A sheet of Hg2Sb2Se5S was studied in PBEsol+D3 (remark: doubtful: it includes the strain energy of another functional's geometry), where its enthalpy of mixing from the two-dimensional end members HgSbS₃ and HgSbSe₃ of the same structure type equals 1.552 meV atom⁻¹.